{"compound": "Pb2TiVS6", "space_group": "Pmm2", "method": "LDA", "density of states at the Fermi level [states/eV per atom]": 0.328, "spin polarisation near the Fermi level [%]": 73.89, "largest spin moment on one atom [μB]": 0.683}
{"compound": "AgScO2", "space_group": "P3m1", "method": "LDA", "remark": "doubtful", "hole mass (harmonic mean over directions) [m_e]": 2.639}
{"compound": "CoPtNi2Al4", "space_group": "I4/mmm", "system": "-1% biaxial strain parallel to (001)", "method": "PBE", "density of states within about 0.2 eV of the Fermi level [states/eV per atom]": 0.512, "spin polarisation near the Fermi level [%]": -23.50, "largest spin moment on one atom [μB]": 0.841, "energy relative to the unstrained cell [meV/atom]": 1.403, "mean in-plane stress, positive in tension [GPa]": -1.458}
{"compound": "Ag6ZnTl", "space_group": "P4/mmm", "method": "LDA", "remark": "doubtful: it includes the strain energy of another functional's geometry", "formation energy [eV/atom]": 0.07}